With MACE-MPA-0+D3(BJ) (machine-learned potential), we obtain for La2GaCu3O6 (space group C2/m) a heat of formation of -2.02 eV atom⁻¹.
With DFT-HSE06, we obtain for rhombohedral B4PAsSb2 (space group R3m) (uniaxially strained by -0.5% along [11-20]) a volume per atom of 15.1 Å3/atom.
With DFT-HSE06, we obtain for triclinic Al7P4SbAs2 (space group P1) a computed electronic band gap of 2.04 eV.
With DFT-r2SCAN, we obtain for Hg2SnPbAs4 (space group I-42m) an electronic density of states near the Fermi level (within about 0.2 eV) of 0.142 states/eV per atom.